Computed values

harmonic transition-state theory on optB88-vdW//rev-vdW-DF2 gives the reaction Ni(cyclo[CCHCHCHCH])* → Ni* + cyclo[CCHCHCHCH]* on Ni-terminated δ-Ni2Si(100) (axes b < a < c) (remark: the same calculation in rev-vdW-DF2 missed its lab check on barriers; an adsorbate's ring lies on the surface, and has nearly left its metal; the saddle has no imaginary mode on a rigid slab) a log10 of the forward rate constant in s⁻¹ (200 °C) of 5.4, a log10 of the forward rate constant in s⁻¹ (300 °C) of 6.7 and a log10 of the forward rate constant in s⁻¹ (400 °C) of 7.5.

harmonic transition-state theory on r2SCAN+rVV10//rev-vdW-DF2 predicts that Ir(acac)(CO)₂* → Ir(CO)₂* + acac* on Ir(111) with 5.6 CO nm⁻² preadsorbed (1.61 nm² cell, acac: acetylacetonate) (remark: the same calculation in rev-vdW-DF2 missed its lab check on clean surfaces' barriers; DFT didn't follow the whole path; may be too fast, as any rise to the separated fragments isn't counted) has a log10 of the forward rate constant in s⁻¹ (200 °C) of 3.5, a log10 of the forward rate constant in s⁻¹ (300 °C) of 5.2, a log10 of the forward rate constant in s⁻¹ (400 °C) of 6.4 and a log10 of the reaction probability per collision from the gas (300 °C, if the layer doesn't block it) of 0.0.

harmonic transition-state theory on r2SCAN+rVV10//rev-vdW-DF2 predicts that the reaction AlH2(hfac)* → AlH(hfac)* + H* on Al/Cu-terminated η2-CuAl(001) (axes b < c < a) (hfac: hexafluoroacetylacetonate) (remark: the same calculation in rev-vdW-DF2 missed its lab check on barriers) has a log10 of the forward rate constant in s⁻¹ (200 °C) of 5.5, a log10 of the forward rate constant in s⁻¹ (300 °C) of 6.8, a log10 of the forward rate constant in s⁻¹ (400 °C) of 7.8, a log10 of the backward rate constant in s⁻¹ (300 °C, per site at unit coverages) of 7.5 and a log10 of the reaction probability per collision from the gas (300 °C) of 0.0.

harmonic transition-state theory on r2SCAN+rVV10//rev-vdW-DF2 gives the reaction CH3CH(CH3)OH* → CH3CH(CH2)OH* + H* on Rh(111) precovered with 1.9 acac per nm² (1.57 nm² cell, acac: acetylacetonate) (remark: the same calculation in rev-vdW-DF2 missed its lab check on clean surfaces' barriers; the slab's lower magnetic state isn't used; may be too fast, as any rise to the separated fragments isn't counted) a log10 of the forward rate constant in s⁻¹ (200 °C) of 5.9, a log10 of the forward rate constant in s⁻¹ (300 °C) of 7.1 and a log10 of the forward rate constant in s⁻¹ (400 °C) of 7.9.

harmonic transition-state theory on optB88-vdW//rev-vdW-DF2 predicts that the reaction Mo(CH2CHCH2)Cp(CO)2* + O* → Mo(cyclo[CCHCHCHCH])(CH2CHCH2)(CO)2* + OH* on Mo(110) precovered with 4.6 O per nm² (1.75 nm² cell) (remark: the same calculation in rev-vdW-DF2 missed its lab check on clean surfaces' barriers; the barrier may be too high, as the path starts above the reactants' lowest state; may be too fast, as any rise to the separated fragments isn't counted) has a log10 of the forward rate constant in s⁻¹ (200 °C, per site at unit coverages) of -10.6, a log10 of the forward rate constant in s⁻¹ (300 °C, per site at unit coverages) of -6.6 and a log10 of the forward rate constant in s⁻¹ (400 °C, per site at unit coverages) of -3.8.

harmonic transition-state theory on rev-vdW-DF2 predicts that SiH₃N(CH₃)₂* → N(CH₃)₂* + SiH₃* on the (110) face of CsCl-type RuSi, Ru/Si-terminated, with an Si precoverage of 14.4 per nm² (0.97 nm² cell) (remark: this method missed its lab check on clean surfaces' barriers) has a log10 of the forward rate constant in s⁻¹ (200 °C) of 6.7, a log10 of the forward rate constant in s⁻¹ (300 °C) of 7.6, a log10 of the forward rate constant in s⁻¹ (400 °C) of 8.2 and a log10 of the reaction probability per collision from the gas (300 °C) of -4.5.

harmonic transition-state theory on rev-vdW-DF2 predicts that the reaction SiHCl3* → SiHCl2* + Cl* on Si-terminated CoSi2(111) precovered with 2.7 Me-amd per nm² (1.49 nm² cell, Me-amd: N,N'-dimethylacetamidinate) (remark: this method missed its lab check on clean surfaces' barriers; the layer has a lower arrangement that the search missed; the barrier may be too low, as DFT didn't follow the whole path) has a log10 of the forward rate constant in s⁻¹ (200 °C) of 5.4, a log10 of the forward rate constant in s⁻¹ (300 °C) of 6.9, a log10 of the forward rate constant in s⁻¹ (400 °C) of 7.9 and a log10 of the reaction probability per collision from the gas (300 °C, if the layer doesn't block it) of -6.0.

harmonic transition-state theory on r2SCAN+rVV10//rev-vdW-DF2 predicts that WO₂Cl₂* + Si(CH₃)₃* → WO₂Cl* + SiCl(CH₃)₃* on W(110) (remark: the same calculation in rev-vdW-DF2 missed its lab check on barriers; a pose with a barely broken bond is lower; an earlier saddle may be higher) has a log10 of the forward rate constant in s⁻¹ (200 °C, per site at unit coverages) of -6.7, a log10 of the forward rate constant in s⁻¹ (300 °C, per site at unit coverages) of -3.0 and a log10 of the forward rate constant in s⁻¹ (400 °C, per site at unit coverages) of -0.4.

harmonic transition-state theory on optB88-vdW//rev-vdW-DF2 gives the reaction SiCl3OH* → SiCl2OH* + Cl* on Si-terminated Mo3Si(110) precovered with 11.8 O per nm² (1.35 nm² cell) (remark: the same calculation in rev-vdW-DF2 missed its lab check on clean surfaces' barriers; the surface itself rearranges; it may split as it lands; the layer has a lower arrangement that the search missed) a log10 of the forward rate constant in s⁻¹ (200 °C) of -0.2, a log10 of the forward rate constant in s⁻¹ (300 °C) of 2.1 and a log10 of the forward rate constant in s⁻¹ (400 °C) of 3.8.

harmonic transition-state theory on RPBE//rev-vdW-DF2 predicts that the reaction Al(CH3)(Cp)* → Al(CH3)* + (Cp)* on Al/Ru-terminated RuAl(110) (remark: an adsorbate's ring lies on the surface, and has nearly left its metal) has a log10 of the forward rate constant in s⁻¹ (200 °C) of 12.2, a log10 of the forward rate constant in s⁻¹ (300 °C) of 12.3 and a log10 of the forward rate constant in s⁻¹ (400 °C) of 12.5.

harmonic transition-state theory on r2SCAN+rVV10//rev-vdW-DF2 gives the reaction Rh(CH2CHCH2)* → Rh* + CH2CHCH2* on Si-terminated MnP-type RhSi(011) (axes b < a < c) precovered with 15.2 Si per nm² (1.58 nm² cell) (remark: the same calculation in rev-vdW-DF2 missed its lab check on clean surfaces' barriers; the saddle has no imaginary mode on a rigid slab; the surface itself rearranges) a log10 of the forward rate constant in s⁻¹ (200 °C) of 4.5, a log10 of the forward rate constant in s⁻¹ (300 °C) of 6.0, a log10 of the forward rate constant in s⁻¹ (400 °C) of 7.1 and a log10 of the backward rate constant in s⁻¹ (300 °C, per site at unit coverages) of 6.2.

harmonic transition-state theory on r2SCAN+rVV10//rev-vdW-DF2 gives the reaction chd* → cyclo[CH2CHCHCHCHCH]* + H* on Mo/Si-terminated tetragonal MoSi2(110) (chd: 1,3-cyclohexadiene) (remark: the same calculation in rev-vdW-DF2 missed its lab check on barriers; the barrier may be too low, as DFT didn't follow the whole path) a log10 of the forward rate constant in s⁻¹ (200 °C) of 1.6, a log10 of the forward rate constant in s⁻¹ (300 °C) of 3.7, a log10 of the forward rate constant in s⁻¹ (400 °C) of 5.1, a log10 of the backward rate constant in s⁻¹ (300 °C, per site at unit coverages) of 6.3 and a log10 of the reaction probability per collision from the gas (300 °C) of 0.0.

harmonic transition-state theory on optB88-vdW//rev-vdW-DF2 predicts that the reaction Si2H6* → 2 SiH3* on Ni/Si-terminated NiSi(111) precovered with 1.9 acac per nm² (1.54 nm² cell, acac: acetylacetonate) (remark: the same calculation in rev-vdW-DF2 missed its lab check on clean surfaces' barriers; the path may rise further; only an estimate, as no saddle converged) has a log10 of the forward rate constant in s⁻¹ (200 °C) of 4.7, a log10 of the forward rate constant in s⁻¹ (300 °C) of 5.6, a log10 of the forward rate constant in s⁻¹ (400 °C) of 6.3, a log10 of the backward rate constant in s⁻¹ (300 °C, per site at unit coverages) of -2.7 and a log10 of the reaction probability per collision from the gas (300 °C, if the layer doesn't block it) of -4.6.

harmonic transition-state theory on rev-vdW-DF2 gives the reaction WO2Cl2* → WO2Cl* + Cl* on Si-terminated tetragonal WSi2(112) precovered with 5.6 I per nm² (1.24 nm² cell) (remark: this method missed its lab check on clean surfaces' barriers; the surface itself rearranges; the layer rearranges into a lower form than its reference; an adsorbed state may be short-lived; the saddle has no imaginary mode on a rigid slab; counts from the reactant's rearranged layer; the top may be too high, as its layer is in a higher form than the reactant's; may include a further rebuilding of the surface; may be too fast, as any rise to the separated fragments isn't counted) a log10 of the forward rate constant in s⁻¹ (200 °C) of 6.8, a log10 of the forward rate constant in s⁻¹ (300 °C) of 7.8 and a log10 of the forward rate constant in s⁻¹ (400 °C) of 8.5.

harmonic transition-state theory on RPBE//rev-vdW-DF2 predicts that the decomposition of surface-bound HCHO to surface-bound CH₂ and O on Ru(0001) with 5.9 coadsorbed CH₃ per nm² (1.02 nm² cell) has a log10 of the forward rate constant in s⁻¹ (200 °C) of 6.4, a log10 of the forward rate constant in s⁻¹ (300 °C) of 7.7, a log10 of the forward rate constant in s⁻¹ (400 °C) of 8.6 and a log10 of the backward rate constant in s⁻¹ (300 °C, per site at unit coverages) of -1.0.

harmonic transition-state theory on optB88-vdW//rev-vdW-DF2 gives the reaction Al(CH3)2Cl* → Al(CH3)Cl* + CH3* on Al/Co-terminated CoAl(110) precovered with 3.3 CH2CHCH2 per nm² (0.91 nm² cell) (remark: the same calculation in rev-vdW-DF2 missed its lab check on clean surfaces' barriers; the barrier may be too high, as the path starts above the reactants' lowest state; the saddle has no imaginary mode on a rigid slab; may be too fast, as any rise to the separated fragments isn't counted) a log10 of the forward rate constant in s⁻¹ (200 °C) of 4.5, a log10 of the forward rate constant in s⁻¹ (300 °C) of 5.8, a log10 of the forward rate constant in s⁻¹ (400 °C) of 6.7 and a log10 of the reaction probability per collision from the gas (300 °C, if the layer doesn't block it) of -0.8.